Compound  Symmetry  System  Theory  Remark  Result
MgO  Fm-3m  P on O's site, in its lowest form at each charge  DD-r2SCAN  not checked against measurements  diagonal component of the isotropic elastic dipole tensor, P11 = P22 = P33 (charge state -1, EF at VBM, positive for lattice expansion) 27.7 eV
nickel silicide (NiSi₂)  No. 225  point defect S_Si  DFT-PBEsol  not checked against measurements  elastic dipole P, with Pij = P δij (positive for expansion of the host) 2.7 eV
diamond cubic Si  Fd-3m  Ru on Si's site, in its lowest form at each charge  DFT-r2SCAN  -  isotropic elastic dipole in charge state 0 (positive for lattice expansion) -1.7 eV
CsCl-type RuAl  -  point defect Sn_Al  RPBE  not checked against measurements  elastic dipole P, with Pij = P δij (positive for expansion of the host) 8.4 eV
diamond-cubic Ge  -  point defect Liᵢ, lowest-energy structure on the migration pathway  DFT-r2SCAN  this method missed its lab check  diagonal component of the isotropic elastic dipole tensor, P11 = P22 = P33 (charge state +1, EF at VBM, positive for lattice expansion) 4.1 eV
face-centered cubic Al  -  point defect Pt_Al  DFT-r2SCAN  the same calculation in PBEsol missed its lab check  elastic dipole P, with Pij = P δij (positive for expansion of the host) -2.8 eV
CsCl-type NiAl  -  point defect Cu_Al  RPBE  not checked against measurements  elastic dipole P, with Pij = P δij (positive for expansion of the host) -1.3 eV
α-W  -  point defect In_W  DFT-r2SCAN  the same calculation in PBEsol missed its lab check  elastic dipole P, with Pij = P δij (positive for expansion of the host) 7.0 eV
zinc blende SiGe  -  point defect Feᵢ, ordered phase of the alloy, minimum-energy defect configuration at each q  DD-r2SCAN  not checked against measurements  isotropic elastic dipole in charge state 0 (positive for lattice expansion) 1.3 eV
rock salt TaC  -  point defect N_C  DFT-PBEsol  not checked against measurements  elastic dipole P, with Pij = P δij (positive for expansion of the host) -1.3 eV
fcc Ni  -  point defect Mo_Ni  DFT-PBEsol  the same calculation in RPBE missed its lab check  elastic dipole P, with Pij = P δij (positive for expansion of the host) 6.1 eV
Nb  No. 229  point defect Ru_Nb  DFT-PBEsol  this method missed its lab check  elastic dipole P, with Pij = P δij (positive for expansion of the host) -5.9 eV
rock-salt TiN  Fm-3m  Zr on Ti's site  DFT-r2SCAN  not checked against measurements  elastic dipole P, with Pij = P δij (positive for expansion of the host) 10.8 eV
BN  F-43m  S on N's site, in its lowest form at each charge  DFT-r2SCAN  not checked against measurements  diagonal component of the isotropic elastic dipole tensor, P11 = P22 = P33 (charge state +1, EF at VBM, positive for lattice expansion) 23.0 eV
Mo  No. 229  point defect Re_Mo  DFT-r2SCAN  the same calculation in PBEsol missed its lab check  elastic dipole P, with Pij = P δij (positive for expansion of the host) -1.6 eV
Pt  No. 225  point defect Mg_Pt  RPBE  the same calculation in PBEsol missed its lab check  elastic dipole P, with Pij = P δij (positive for expansion of the host) -0.3 eV
fluorite-type CoSi₂  No. 225  point defect S_Si  DFT-r2SCAN  not checked against measurements  elastic dipole P, with Pij = P δij (positive for expansion of the host) 0.3 eV
Cu  Fm-3m  Pt on Cu's site  DFT-PBEsol  this method missed its lab check  elastic dipole P, with Pij = P δij (positive for expansion of the host) 4.9 eV
Ag  No. 225  point defect Mo_Ag  DFT-PBEsol  this method missed its lab check  elastic dipole P, with Pij = P δij (positive for expansion of the host) 0.2 eV
CaF2  Fm-3m  La on Ca's site, in its lowest form at each charge  DD-r2SCAN  not checked against measurements  diagonal component of the isotropic elastic dipole tensor, P11 = P22 = P33 (charge state +1, EF at VBM, positive for lattice expansion) 6.2 eV
zinc-blende GaAs  F-43m  interstitial Ru, in its lowest form at each charge  DD-r2SCAN  -  isotropic elastic dipole in charge state 0 (positive for lattice expansion) 4.5 eV
face-centered cubic Ir  -  point defect Si_Ir  DFT-PBEsol  this method missed its lab check  elastic dipole P, with Pij = P δij (positive for expansion of the host) -3.8 eV
Au  No. 225  point defect Ni_Au  RPBE  the same calculation in PBEsol missed its lab check  elastic dipole P, with Pij = P δij (positive for expansion of the host) -5.0 eV
3C-SiC  -  point defect Ruᵢ, lowest-energy structure on the migration pathway  DFT-HSE06  a rival form or path lies close; not checked against measurements  diagonal component of the isotropic elastic dipole tensor, P11 = P22 = P33 (charge state +2, EF at VBM, positive for lattice expansion) 17.8 eV